First-principles data

With r²SCAN+DMFT at 600 K with a fixed double counting, we obtain for TaCrRu2 (space group Fm-3m) (double counting: fixed, bands: r2scan, kelvin: 600) a DMFT magnetic-ion character of the band-edge states (lesser of the two edge values, 0 if there is no gap or a broad band defines it) of 0.00 %.
Calculations on Ba2CuSe3 (space group P4/nmm) with DFT (r2SCAN) yield a mean atomic volume of 29.3 Å^3/atom.
Calculations on orthorhombic GePdY (space group Pnma) (compare: elements) with BEEF-vdW yield a formation energy calculated with the BEEF-vdW functional of -0.944 eV per atom and a BEEF-vdW ensemble standard deviation of the formation energy of 0.115 eV per atom.
Calculations on orthorhombic O5Ru2Y (space group Pnma) with DFT (r2SCAN) yield a mean atomic volume of 11.1 Å^3/atom.
With DFT (r2SCAN), we obtain for triclinic CuIn3Si2 (space group P-1) a mass per unit volume of 5.86 g cm⁻³, an energy above the convex hull of competing phases of 51 meV atom⁻¹, an energy of cohesion of 3.39 eV per atom and a density of states at the Fermi energy of 0.24 per eV per atom.
Calculations on orthorhombic BH3Mg (space group Pnma) with DFT (r2SCAN) yield a G-modulus of 26 GPa and a Young's modulus of elasticity of 65 GPa.
Calculations on Sr7Ga4HfTa4O24 (space group P1) with DFT (r2SCAN) yield a mass per unit volume of 7.22 g cm⁻³, an energy above the convex hull of competing phases of 46 meV atom⁻¹ and an energy of cohesion of 6.26 eV per atom.
Calculations on (O2)2Al4(F2)F14 (space group Pm) with r²SCAN+rVV10 (remark: the magnetic order is undecided) yield a magnetization M of 0.02 μB per atom.
Calculations on monoclinic CeO4Ti (space group C2/c) with DFT (r2SCAN) yield a formation energy of -3.49 eV per atom.
With DFT (r2SCAN), we obtain for monoclinic CaLaMgO6Ta (space group P21) a mass per unit volume of 6.46 g cm⁻³, an energy above the convex hull of competing phases of -27 meV atom⁻¹ and an energy of cohesion of 6.68 eV per atom.
With r²SCAN+rVV10, we obtain for orthorhombic ClPSi3 (space group Pmn21) a sliding energy barrier of 0.81 meV Å⁻² and a sliding barrier ΔE_slide (larger value if there are two inequivalent gaps) of 0.81 meV Å⁻².
With DFT (r2SCAN), we obtain for trigonal Fe5Pt (space group P-3m1) a magnetization M of 2.45 μB per atom.
With DFT (r2SCAN), we obtain for hexagonal HgSn2 (space group P6/mmm) (NSP calculation) a mass per unit volume of 9.01 g cm⁻³, an energy of cohesion of 2.22 eV per atom and a density of states at the Fermi energy of 0.46 per eV per atom.
Calculations on Co13Pd4B2 (space group Cmmm) with DFT (r2SCAN) yield a formation energy of 0.07 eV per atom.
With r²SCAN+rVV10, we obtain for Ga2TaSe5 (space group P63/mmc) a formation energy of -0.65 eV per atom.
Calculations on monoclinic IrLuO4 (space group P21/c) with hybrid DFT (HSE06) yield a formation energy of -1.89 eV per atom.
Calculations on monoclinic GaSe2Zn (space group Pm) with r²SCAN+rVV10 yield a mass per unit volume of 4.88 g cm⁻³, an energy above the convex hull of competing phases of 115 meV atom⁻¹ and an energy of cohesion of 3.17 eV per atom.
With DFT (r2SCAN), we obtain for V8WGe (space group C2/m) a mean atomic volume of 13.6 Å^3/atom.
With DFT (r2SCAN), we obtain for triclinic Ba2Fe3MnO11Sm2 (space group P1) (remark: 4f moments left out; the magnetic order is undecided) a magnetization M of 0.21 μB per atom.
Calculations on the (11-1) surface of Cs3SiSe3 (space group C2/m) with DFT (r2SCAN) (remark: may be polar) yield an E_surf of 0.27 J/m^2.
With derived from r²SCAN and from AFQMC on cohesion (with the RPA's size correction), we obtain for chalcopyrite BeCN2 (space group I-42d) an AFQMC cohesive energy density of 0.931 eV/Å³.
With hybrid DFT (HSE06), we obtain for half-Heusler AsCaLi a formation energy of -1.07 eV per atom.
Calculations on monoclinic LaMn2V (space group P2/c) with DFT (r2SCAN) yield a mean atomic volume of 20.5 Å^3/atom.
With DFT (r2SCAN), we obtain for monoclinic La4Li6O24SrV8 (space group P2) a calculated minimum direct band gap of 0.42 eV and a calculated Eg^SOC of 0.41 eV.